Q: What does PBEsol on r2SCAN+rVV10 geometries give for a free-standing (001) film of 6 cation layers cut from polar orthorhombic (Pca21) ZrO2 (polar axis c, 1×2 cell, with 2 × (OH⁻ added on the positive face and H⁺ added on the negative face), doped with 1 Ge for Zr per 53 Å² cell, dopants in the outermost cation layer at the polarization's negative face) (remark: not checked against measurements)?
A: The solution energy (taking up rutile GeO2 and giving off monoclinic ZrO2) is -0.730 eV per Ge.